DFT results

## Y<sub>4</sub>CCl<sub>6</sub> in Pbam
hybrid DFT (HSE06) results
calculated electronic band gap: 0.00 eV

## In7Br9 in Pa-3
hybrid DFT (HSE06) results
calculated electronic band gap: 2.03 eV